DFT results

cubic Ta-Nb compound TaNb<sub>3</sub>(110) surface [Fm-3m], 6.9 Å thin film by PBEsol => electronic density of states near the Fermi level (within about 0.2 eV) 1.335 states/eV per atom